When an Er substitutional on Ge in cristobalite-like germanium(IV) selenide (I-42d) is calculated with DD-RSH-CAM, the distance from the Er atom to its nearest neighbour, Se (charge +1) is 2.70 Å, the displacement of the Er atom from the lattice site (charge +1) is 1.90 Å, the distance from the Er atom to its nearest neighbour, Se (charge -1) is 2.69 Å and the displacement of the Er atom from the lattice site (charge -1) is 0.02 Å.

We ran r²SCAN on a complex of interstitial N and a P substitutional on N in gallium(III) nitride (charge +1, C1 symmetry, atom: the defect's P, with 2 N and 4 Ga as neighbours) and found that its single-atom (Einstein) wavenumber (stiffest axis, with all other atoms held) is 560 cm-1, its single-atom (Einstein) wavenumber (middle axis, with all other atoms held) is 451 cm-1 and its single-atom (Einstein) wavenumber (softest axis, with all other atoms held) is 401 cm-1.

When one Sr atom on free-standing monolayer GaS with one S vacancy in the upper face is calculated with r²SCAN+rVV10 (remark: this method missed its lab check), the binding energy (at its deepest site, against the free atom, positive if bound) is 3.09 eV, the energy relative to the free atom (at the transition state for passing through) is -0.75 eV, the energy relative to bulk Sr (at its deepest site) is -1.12 eV, the energy relative to bulk Sr (at the transition state for passing through) is 1.23 eV, the energy relative to an adatom on the pristine sheet (at its deepest site) is -1.42 eV and the energy relative to an adatom on the pristine sheet (at the transition state for passing through) is 0.93 eV.

We ran DD-PBE0 on r²SCAN geometries on a single interstitial Ge atom in a-Ta3N5 (Fermi energy at midgap) (remark: not checked against measurements; a learned potential made the glass) and found that its most stable charge state is 4 e.

We ran DD-r²SCAN on Mg on Si's site next to interstitial K in alpha-quartz SiO2 (P3221) (in its lowest form at each charge) (remark: the supercell may bias an open shell's anisotropy; depends on the cell's size; not checked against measurements) and found that its lowest principal value of the elastic dipole (positive if it expands the crystal) (charge 0) is 6.2 eV, its middle principal value of the elastic dipole (positive if it expands the crystal) (charge 0) is 8.5 eV and its highest principal value of the elastic dipole (positive if it expands the crystal) (charge 0) is 18.9 eV.

When a complex of a Zr monovacancy and a Ta substitutional on Hf in hafnium zirconate (Pc) (chemically ordered alloy, most stable configuration at every charge state) is calculated with HSE06 (remark: not checked against measurements), the change in formation energy at a hydrostatic volume change of -1.5% (charge -1, Fermi level at the valence band top) is 15 meV, the change in formation energy at a hydrostatic volume change of +1.5% (charge -1, Fermi level at the valence band top) is -33 meV, the change in formation energy at -2% biaxial strain in the (001) plane (charge -1, Fermi level at the valence band top) is -312 meV, the change in formation energy at +2% biaxial strain in the (001) plane (charge -1, Fermi level at the valence band top) is 116 meV, the change in formation energy at -1% strain under uniaxial stress along [100] (charge -1, Fermi level at the valence band top) is -88 meV and the change in formation energy at +1% strain under uniaxial stress along [100] (charge -1, Fermi level at the valence band top) is 70 meV.

When one Cd atom on free-standing monolayer InSe with one Se vacancy in the upper face (where it lands from above, in a periodic sheet of 63 atoms) is calculated with r²SCAN+rVV10, the highest filled level relative to the vacuum (on the atom's side) is -5.58 eV and the lowest empty level relative to the vacuum (on the atom's side) is -4.22 eV.

We ran ωB97M-V//r²SCAN+rVV10 on the reaction Al(Me2amd)* + F* + H(Me2amd)(g) → Al(Me2amd)2* + HF(g) (Me2amd = N,N'-dimethylacetamidinate) at a top Al atom (originally bonded to 3 F and 3 O) on F-terminated α-Al2O3(0001) (10.2 F/nm²) (1.37 nm² cell of a rebuilt version of the surface) (remark: not checked against measurements; the surface has many rebuilt forms, and lower ones may exist) and found that its reaction energy of the ligand's uptake is -0.12 eV.

We ran HSE06 on r²SCAN geometries on an O atom (bonded to 1 Ga and 3 Zn; 3.68 Å from the defect) at interstitial H (charge -1; as H on metal; nearest metals Zn at 1.7 Å, Ga at 1.8 Å, Ga at 2.7 Å, Zn at 2.8 Å and Zn at 3.0 Å) in amorphous Ga-Zn oxide (Ga:Zn = 1:2) (remark: such values missed their lab check; a learned potential made the glass; usually not the lowest form at this charge; includes a lasting rearrangement of the glass) and found that its quadrupole coupling C_Q of ¹⁷O is -2.71 MHz.

When a complex of a Zr substitutional on La and an Al substitutional on La in A-lanthanum(III) oxide (charge 0, spin 1/2, about Cs symmetry, nucleus: La with 7 O at 2.37 to 2.78 Å, 6.43 Å from the atom with the most spin, mean of 2 alike) is calculated with r²SCAN on HSE06 geometries (remark: this charge is never the stable one), the net spin on the atom (in its Voronoi cell) is 0.002 electrons.

When Ca-doped polar orthorhombic (Pca2_1) HfO2 with Ca on 3.12% of cation sites, compensating vacancies on 1.56% and uncompensated vacancies on 3.12% of the O sites (fully relaxed Hf31CaO61 supercell, one special quasi-random structure) is calculated with HSE06 (remark: not checked against measurements), the mean static permittivity (at fixed strain) is 21.0, the mean optical permittivity is 4.65, the static permittivity along the long axis a (at fixed strain) is 18.6, the static permittivity along b (at fixed strain) is 22.1 and the static permittivity along the polar axis c (at fixed strain) is 22.3.

We ran r²SCAN-D4//ωB97X-D3(BJ) on ScCl3 + CH3CH2OH → Sc(CH3CH2O)Cl2 + HCl (gas-phase protonolysis) (remark: the same calculation in ωB97M-V missed its lab check on transition metals' reaction enthalpies) and found that its reaction enthalpy at 298 K is 9.9 kJ/mol.

When SiH(CH3)3 adsorbed on O-precovered Mo(110) with 10.7 O atoms per nm² (in-plane cell area 1.12 nm²) is calculated with rev-vdW-DF2 (remark: the layer has a lower arrangement that the search missed), the net Bader charge on the adsorbate is 0.15 e, the work function change on adsorption is -1.03 eV and the highest harmonic wavenumber of the adsorbate is 3036 cm-1.

When Pd on Mg's site in MgZnSe2 (P-4m2) (an ordered alloy, in the growth that favours it most, with chemical potentials relative to the elements of -0.26 eV for Pd and -2.44 eV for Mg) is calculated with r²SCAN+rVV10 with HSE06 band edges (remark: not checked against measurements), the formation energy with Fermi level at valence band top (charge +2) is 0.96 eV, the formation energy with Fermi level at valence band top (charge +1) is 0.84 eV, the formation energy with Fermi level at valence band top (charge 0) is 1.64 eV, the formation energy with Fermi level at valence band top (charge -1) is 3.37 eV, the formation energy with Fermi level at valence band top (charge -2) is 6.24 eV and the formation energy with Fermi level in mid gap is 1.64 eV.

When an In atom (bonded to 6 O; 3.87 Å from the defect) at an O vacancy with one H 3.8 Å away (charge -1; as H on metal; the missing O was bonded to 3 In and 1 Zn; the metals nearest to the vacant site are Zn at 1.8 Å, In at 1.8 Å, In at 2.2 Å, Zn at 2.9 Å and In at 3.2 Å) in amorphous In-Zn oxide (In:Zn = 2:1) is calculated with HSE06 on r²SCAN geometries (remark: such values missed their lab check, which had only other elements; a learned potential made the glass; it may ionize in a larger cell; metals trap two of the electrons, and in HSE06 such forms are almost never as stable as charge +1), the quadrupole coupling C_Q of ¹¹⁵In is 241 MHz.

When the N_O defect near the interface of SiO2 with the polar faces of GaN (1.2 Å into the amorphous SiO2 from interface 2, the N face, (000-1), of GaN against SiO2, at a site bonded to 2 Si, Fermi level at the VBM of GaN, against N2 molecules and O2 molecules) is calculated with HSE06 (remark: one site in one model; includes a wider rearrangement of the stack; not converged with the cell's size; not checked against measurements), the formation energy (charge +3) is 1.72 eV, the formation energy (charge +2) is 1.05 eV and the formation energy (charge +1) is 1.53 eV.

When an Al atom (bonded to N, and to 3 Rh of the surface) of intact adsorbed AlH3(NMe3) on Rh(111) (clean surface) (coverage 1.01 × 10¹⁴ cm⁻²) is calculated with PBEsol ΔSCF on r²SCAN+rVV10 geometries (remark: not checked against measurements; partly dissociated, with a bond stretched by over 18%), the core-level Al 2p3/2 binding-energy shift (relative to Al bonded to 3 H and N in gaseous AlH3(NMe3), after adding the adsorbate-free surface's work function) is 0.10 eV.

When the binding of CH2N5⁻ to [Au(CH2N5)(H2O)] in water to give [Au(CH2N5)2]⁻ and H2O (ligand, in any protonation state: 5-aminotetrazolate) is calculated with DLPNO-CCSD(T)/CBS//B3LYP-D4 plus ωB97M-V/SMD solvation with no outer waters (remark: the same calculation in ωB97M-V/SMD missed its lab check; the method's mean absolute error on like measurements is 9.5 log units), the log10 of the binding constant at 25 °C is 13.1.

When a complex of a Sn substitutional on Hf and a N substitutional on O in monoclinic hafnium dioxide (charge 0, spin 1/2, on the O site with 3 Hf at a mean 2.08 Å, about C1 symmetry, nucleus: Hf with 6 O at 2.03 to 2.23 Å and 1 N at 2.16 Å, 2.16 Å from the atom with the most spin) is calculated with HSE06 (remark: this charge is never the stable one; the isotropic part lacks core polarization), the isotropic ¹⁷⁷Hf hyperfine coupling a is -23.9 MHz and the axial ¹⁷⁷Hf hyperfine coupling b (A∥ = a + 2b) is -0.95 MHz.

When the reaction Cu(Me-amd)* → Cu* + Me-amd* on Al-terminated θ-CuAl2(001) precovered with 6.2 C2H5 per nm² (1.46 nm² cell, Me-amd: N,N'-dimethylacetamidinate) is calculated with rev-vdW-DF2 (remark: this method missed its lab check on clean surfaces' barriers; the layer has a lower arrangement that the search missed; the barrier may be far too high, as the path may not begin at the reactant's lowest pose; the saddle has no imaginary mode on a rigid slab; the surface itself rearranges), the energy of the transition state relative to the gas-phase reactant is -2.15 eV.

We ran DD-r²SCAN on a complex of a Ge substitutional on Zr and a C substitutional on O in baddeleyite (zirconium oxide) (global-minimum configuration found for each charge state) (remark: not checked against measurements) and found that its lowest principal value of the elastic dipole (positive if it expands the crystal) (charge +4, Fermi level at the valence band top) is -5.5 eV, its middle principal value of the elastic dipole (positive if it expands the crystal) (charge +4, Fermi level at the valence band top) is 10.4 eV and its highest principal value of the elastic dipole (positive if it expands the crystal) (charge +4, Fermi level at the valence band top) is 20.3 eV.

When the ligand transfer F* + SiCl3(CH3) → Cl* + SiFCl2(CH3), which hands Cl to a top Ga atom (originally bonded to 5 F) on GaF3(01-12) at its fivefold site (2.01 nm² cell) is calculated with r²SCAN+rVV10, the Cl-Ga distance at the transition state (a bond that the reaction forms) is 2.37 Å, the Si-F distance at the transition state (a bond that the reaction forms) is 2.20 Å, the Si-Cl distance at the transition state (a bond that the reaction breaks) is 2.25 Å and the lower bound on the transition state's imaginary frequency is 97 cm-1.

When the etch step (*Si)GeF3 + HF(g) → *SiH + GeF4(g) (HF breaking the last Ge-Si back bond; once the site has reacted with 2 F2) on (100) surface of Si0.5Ge0.5 in the 2×1 reconstruction with one F at each end of every dimer (at the Ge that starts bonded to F at 1.70, F at 1.76, F at 1.76, F at 2.27 and Si at 2.37 Å, whose 2.37 Å bond breaks, 1.22 nm² cell) is calculated with r²SCAN+rVV10 (remark: may include the relief of strain in an etched pit; one random arrangement of the alloy; other bonds change too), the length of the new Si-H bond in the product is 1.48 Å.

We ran r²SCAN with half a core hole on an O atom (neighbours Ga at 1.98 Å (which has 5 O), Zn at 2.04 Å (4 O), In at 2.09 Å (5 O), In at 2.21 Å (6 O)) in non-crystalline In–Ga–Zn oxide with [In]:[Ga]:[Zn] = 2:3:1 (sample 8, generated by quenching, no defect introduced, smeared by 1 eV, energy axis anchored to the peak position measured for ZnO) (remark: such values missed their lab check; a learned potential made the glass) and found that its onset of the O K-edge absorption (where the cross-section reaches 0.25 Mb) is 531.37 eV, its centroid of the O K-edge absorption (over 528 to 548 eV) is 539.25 eV, its peak energy of the O K-edge absorption (1st of 2 peaks) is 534.5 eV and its peak energy of the O K-edge absorption (2nd of 2 peaks) is 540.3 eV.